Calculated properties

* a-Al2O3 slab with 7.2 surface OH per nm², reaction O-[C6H15Si]* + MoO2Cl2 → O-MoOCl2(O[C6H15Si])* at a full inhibitor layer of butyl(dimethylamino)dimethylsilane (bound by SiMe2(nBu)(NMe2) + H* → SiC6H15* + C2H7N; 2.7 per nm²), less one molecule per cell,, in-plane cell area 1.11 nm², pressure of the gas 10 Pa: transition-state theory on optB88-vdW//r²SCAN+rVV10 (remark: not checked against measurements; an unconfirmed saddle; one patch of a glass that a learned potential made; the reference layer relaxed to a lower form; the slab has a lower form; with estimated vibrations) log10 of the rate constant of the reaction from the adsorbed state in s⁻¹ (400 °C) 3.7
* the gas-phase reaction GaH2(iBu) → GaH2 + iBu: PBE0-D3(BJ) (remark: not checked against measurements) bond dissociation enthalpy at 298 K 290.7 kJ/mol, reaction entropy at 298 K and 1 bar 175 J/(mol K)